DFT results

r2SCAN+rVV10 run on K2CaZr(C2O4)4·8H2O (I-4) finished: formation energy = -1.48 eV per atom
DFT-r2SCAN run on sodium indium chromium sulfide Na₂InCrS₄ (No. 10) finished: formation energy = -1.16 eV per atom